crystal & case & functional & distance from the Si atom to its nearest neighbour, F (charge +1) [Å] & displacement of the Si atom from the lattice site (charge +1) [Å] & distance from the Si atom to its nearest neighbour, F (charge 0) [Å] & displacement of the Si atom from the lattice site (charge 0) [Å] & distance from the Si atom to its nearest neighbour, Ca (charge -1) [Å] & displacement of the Si atom from the lattice site (charge -1) [Å] \\
\hline
alpha-calcium difluoride & Si$_{\mathrm{F}}$ & HSE06 & 1.83 & 1.85 & 2.14 & 1.49 & 2.56 & 0.76 \\